Calculated properties

Formula & Space group & Theory & Shear modulus [GPa] & Young's modulus [GPa] & Poisson ratio & Density [g/cm³] & Hydrostatic bulk modulus [GPa] & Universal anisotropy index \\
\hline
WPt2 & Immm & r²SCAN & 148 & 384 & 0.30 & 20.9 & 316 & 0.52 \\
Rh1 Y5 Zn4 & P4/mmm & r²SCAN & 35.7 & 92.1 & 0.29 & 6.09 & 72.5 & 0.31 \\
ScGa2AlS6 & C2/c & r²SCAN & 39.9 & 103 & 0.28 & 3.34 & 78.7 & 0.51 \\
Ga2 Ir1 La1 & P2₁/m & r²SCAN & 26.7 & 72.6 & 0.36 & 9.63 & 77.0 & 3.8 \\
TiCoNiSn & F-43m & r²SCAN & 69.9 & 183 & 0.31 & 8.39 & 162 & 1.0 \\
K1 La1 S2 & R3̄m & r²SCAN+rVV10 & 25.8 & 64.3 & 0.25 & 3.51 & 41.5 & 0.52 \\
TbRuGe & Pnma & r²SCAN & 51.7 & 137 & 0.33 & 9.86 & 132 & 0.36 \\
As4 Cr1 Ni3 & P2/m & r²SCAN & 56.4 & 148 & 0.31 & 7.45 & 129 & 0.24 \\
Co1 K2 O12 P4 & Cc & r²SCAN+U & 25.7 & 63.6 & 0.23 & 2.88 & 38.4 & 0.30 \\
La1 Mg1 Zn1 & Pmma & r²SCAN & 18.6 & 48.3 & 0.30 & 4.98 & 38.9 & 0.74 \\
Al2 Ni3 Pt3 & Pmmm & r²SCAN & 103 & 268 & 0.30 & 13 & 220 & 0.57 \\
As1 Mn1 O5 Zn1 & Pnma & r²SCAN+U & 28.6 & 75.2 & 0.32 & 4.50 & 60.1 & 2.3 \\